Cantera predicts that silicon tetrafluoride (space group No. 217) (energy: 28.3) has a retention temperature of 89 K, a sublimation temperature at 1 bar of 156 K and an enthalpy of sublimation at 1 bar of 25.6 kJ/mol.